Simulation summary

| compound | case | theory | remark | areal density of contacts between hafnium in the film and ruthenium in the electrode [per nm²] | minimum Hf(film)–Ru(electrode) interatomic distance d_min [Å] | ⟨d⟩ of Hf(film)–Ru(electrode) contacts [Å] |
|---|---|---|---|---|---|---|
| (111)-oriented polar orthorhombic HfO2 (space group Pca2_1) between short-circuited (0001)-oriented ruthenium electrodes | 6 cation planes thick, hcp Ru strained to fit the film, abrupt single-domain model, polarization counted from cubic fluorite, with 1/2 O removed and 1/2 F added for each outermost cation at its top interface, polarized away from the top interface, at the interface that the polarization points away from | r²SCAN+rVV10 | not checked against measurements | 29.0 | 2.91 | 3.41 |